Computed values

| compound | symmetry | case | functional | remark | energy relative to the ferromagnetically initialized configuration [meV per V atom] |
|---|---|---|---|---|---|
| VPtS₃Se | P3m1, No. 156 | treated as non-magnetic | DFT-LDA | doubtful: it includes the strain energy of another functional's geometry | 0.96 |